Simulation summary

r2SCAN+D3(BJ) run on ZrSPo in Pnma, +3% strain along the [100] axis, no transverse cell relaxation finished: strain energy E_s = 6.694 meV per atom, uniaxial stress σ (positive in tension) = 2.486 GPa
BEEF-vdW run on Y2Ni4AlSi3 in P-4m2, +1.6% biaxial strain in the (001) plane, other dimensions held finished: strain energy E_s = 6.442 meV per atom, average in-plane stress (σ_xx + σ_yy)/2 (tensile > 0) = 4.204 GPa
rVV10 run on C4H8N10O8 in P-1, (010)-plane biaxial strain: +0.8% finished: strain energy E_s = 0.109 meV per atom, average in-plane stress (σ_xx + σ_yy)/2 (tensile > 0) = 0.221 GPa
SevenNet-l3i5 (machine-learned potential) run on MgLa2Co2 in Cmmm, under uniaxial strain of -2.4% in the [001] direction finished: strain energy E_s = 1.704 meV per atom, uniaxial stress σ (positive in tension) = -0.943 GPa
SOGGA run on Sc2Al3BN6 in R3, +3% biaxial (0001) strain at constant perpendicular cell length finished: strain energy E_s = 24.76 meV per atom, average in-plane stress (σ_xx + σ_yy)/2 (tensile > 0) = 12.11 GPa
PET-OMAD-S (machine-learned potential) run on Pd2Si in P-62m, (10-10)-plane biaxial strain: +1% finished: strain energy E_s = 1.456 meV per atom, average in-plane stress (σ_xx + σ_yy)/2 (tensile > 0) = 1.671 GPa
PBEsol run on Ag3PS4 in Pmn21, under uniaxial strain of -2.4% in the [010] direction finished: strain energy E_s = 1.264 meV per atom, uniaxial stress σ (positive in tension) = -0.820 GPa
PET-MAD-S 1.6 (machine-learned potential) run on cubic Hf3N4 in I-43d, +3% biaxial strain in the (110) plane finished: strain energy E_s = 18.46 meV per atom, average in-plane stress (σ_xx + σ_yy)/2 (tensile > 0) = 8.326 GPa
PET-OMat-S (machine-learned potential) run on Ba2Nb5O9 in P4/mmm, +3% biaxial strain in the (001) plane, other dimensions held finished: strain energy E_s = 31.36 meV per atom, average in-plane stress (σ_xx + σ_yy)/2 (tensile > 0) = 11.19 GPa
Stillinger-Weber (force field) run on Cd2ZnSSe2 in Cmc21, +2.4% strain along the [100] axis, no transverse cell relaxation finished: strain energy E_s = 4.488 meV per atom, uniaxial stress σ (positive in tension) = 2.373 GPa
PBEsol run on CrSi in P213, +3% biaxial strain in the (111) plane, other dimensions held finished: strain energy E_s = 32.03 meV per atom, average in-plane stress (σ_xx + σ_yy)/2 (tensile > 0) = 13.57 GPa
MEAM (force field) run on MnFeCo2Ni4 in Pmm2, (001)-plane biaxial strain: -4.5% finished: strain energy E_s = 42.60 meV per atom, average in-plane stress (σ_xx + σ_yy)/2 (tensile > 0) = -14.45 GPa